First-principles data

formula; space group; case; method; remark; result
Au (gold); Fm-3m, cubic; exchange of a solute Fe atom with a neighboring Au vacancy, jump vector (0, 0.5, 0.5) in fractional coordinates, jump length 2.92 Å; DFT (PBEsol); not checked against measurements; saddle-point energy relative to the initial state 0.73 eV
process RhOI(g) + e⁻ → RhO(g) + I⁺(g) + 2e⁻; -; -; r2SCAN-D4//ωB97X-D3(BJ); "not checked against measurements; includes a large, rough spin-orbit shift"; thermodynamic threshold energy at 0 K 12.90 eV
electron-impact ion-pair formation from gas-phase ZrH2Cl giving ZrHCl⁺ and H⁻; -; -; B2GP-PLYP-D3(BJ)//ωB97X-D3(BJ); "not checked against measurements; a structure keeps a stray imaginary mode"; thermodynamic threshold energy at 0 K 9.58 eV
antipolar Pbca-Hf0.75Zr0.25O2 with 3.12% O-site vacancies that are not charge-compensated; -; fully relaxed, single Hf24Zr8O62 SQS; r2SCAN meta-GGA; not checked against measurements; "shortest pseudocubic lattice parameter 5.017 Å; median of the three pseudocubic lattice parameters 5.054 Å; longest edge of the pseudocubic cell 5.238 Å"
antiparallel SnS2 homobilayer switching from AbC AcB to AbC BaC stacking by interlayer sliding; -; 1 GPa out-of-plane compression, bottom-to-top site notation, anions capitalized; rev-vdW-DF2; "not checked against measurements; sensitive to the choice of valence shells"; "EDW (shear wall, FK model) 0.931 eV/nm; energy per unit length of a tensile strain soliton (FK model) 1.508 eV/nm; domain wall width w_tensile (FK model) 4.48 nm"
MoOCl4* → MoCl4* + O* on Mo(321); -; -; r2SCAN+rVV10//rev-vdW-DF2; "the same calculation in rev-vdW-DF2 missed its lab check; it probably has a faster way to split; only an estimate, as no saddle converged; further bonds break past the saddle"; "reaction barrier measured from the adsorbed reactant 0.32 eV; transition-state energy referenced to the vapor-phase reactant -7.27 eV"
reaction Ni(tmeda)Cl2* + SiCl3* → Ni(tmeda)Cl* + SiCl4* on Ni-terminated δ-Ni2Si(100) (axes b < a < c); -; tmeda: tetramethylethylenediamine; rev-vdW-DF2; this method puts whole depositions too far uphill; surface reaction energy ΔE, each adsorbate in its own cell -0.23 eV
fifth intermediate in the aqueous cleavage of the Si-N bond of Si(NH2)2F-NHSiH3 (a cluster model of silicon nitride) by HF2⁻ with NH4⁺; -; "3 further explicit waters, etchant at 1 mol/L, its parts already together, associative path; at this point: adduct"; B3LYP-D4/C-PCM; -; Si–N distance to the leaving group 1.974 Å
am-HfO2 with a surface OH concentration of 6.7 per nm²; -; "surface O atom (bonded to 2 Hf, and to Al of the adsorbate; 1.0 Å below the adsorbate-free surface's top heavy atom) beside the adsorbed product of the step O-H* + AlEt3 → O-AlEt2* + C2H6, adsorbate coverage of 0.84 per nm²"; PBEsol ΔSCF on r2SCAN+rVV10 geometries; "its lab check passed, but had no case like this; one small patch, and a learned potential made the glass; the product may have lower forms"; "O 1s XPS binding energy referred to the vacuum level of the surface before adsorption and calibrated to a single measured peak 534.85 eV; ΔEB(O 1s) relative to the substrate line 0.34 eV"
Al4LuNi; Cmcm, orthorhombic; after r2SCAN structural relaxation, unit cell with a < c < b; LAK; -; "resistivity–mean free path product for transport along a, constant-λ approximation 11.8 ×10⁻¹⁶ Ω m²; ρ₀λ product along b (constant mean free path approximation) 37.7 ×10⁻¹⁶ Ω m²; resistivity–mean free path product for transport along c, constant-λ approximation 13.7 ×10⁻¹⁶ Ω m²; resistivity-mean free path product ρλ in the constant-λ approximation (from the orientationally averaged conductivity) 16.3 ×10⁻¹⁶ Ω m²"
amorphous Ta2O5 film surface with an areal OH density of 4.7/nm²; -; "tricarbonyl(trimethylenemethane)ruthenium adsorbed on a full inhibitor layer of butanethiol (bound by BuSH + OH* → C4H9S* + H2O; 3.1 per nm²), less one molecule per cell,, 1.27 nm² supercell, gas pressure 10 Pa"; transition-state theory on ωB97M-V//r2SCAN+rVV10; "not checked against measurements; one patch of a glass that a learned potential made; the slab has a lower form; with estimated vibrations"; log10(θ) at adsorption-desorption equilibrium for the intact molecule, 250 °C, reactions ignored -4.3
NbP (niobium phosphide); I41md, tetragonal; isolated 0.66 nm thick (112) slab, thickness: 6 atomic layers, surfaces: nonequivalent, top termination: Nb, temperature: 300 K, current direction: [11-1]; PBEsol on rescaled r2SCAN geometries; "not checked against measurements; functionals differ widely on its moments"; "Sharvin conductance per unit width 3.41 G₀/nm; ballistic conductance per unit area 0.406 ×10¹⁵ S/m²; Sharvin conductance per unit area relative to the bulk value 10.6; σ/σ_bulk (same constant τ) 5.41"